{"compound": "bare Al(111)", "system": "Co atom (in C6H5CoO; bonded to 6 C, and to 3 Al of the surface) of the adsorbed product of the step CoCp(CO)2 → Co(C5H5)(CO)* + CO*, coverage 0.91 per nm²", "method": "PBEsol ΔSCF on r2SCAN+rVV10 geometries", "remark": "its lab check passed, but had no case like this; its calibration, in a metal, may not carry over; the product may have lower forms; less sure for a transition metal in a compound", "core-level Co 2p3/2 binding energy (from the Fermi level, calibrated to one measured line) [eV]": 779.18}
{"compound": "Ge DB with Ge_2O backbonding near the SiO2/Ge(001) interface", "system": "0.6 Å into the Ge from interface 1, total charge 0, reaction: Ge• + NH3 → Ge-NH2 + H", "method": "DFT-HSE06", "remark": "one path at one site in one model; the bonds that change differ from those named; the released atom ends up bonded, not free; not checked against measurements", "reverse barrier [eV]": 0.35}